[HSE06 hybrid DFT] alpha-stannous sulfide: calculated energy band gap = 1.2 eV; vs measured: band gap = 1.1 eV (herzenbergite, indirect)
[HSE06 hybrid DFT] BaS (space group P63/mmc): calculated energy band gap = 3.0 eV; vs measured: BaS (rock salt, Fm-3m): band gap = 3.78 eV (indirect)
[r2SCAN+rVV10] CsPdBr3 (space group Fmmm): calculated energy band gap = 1.5 eV
[r2SCAN+rVV10] CsBrCl4 (space group C2/m): calculated energy band gap = 2.5 eV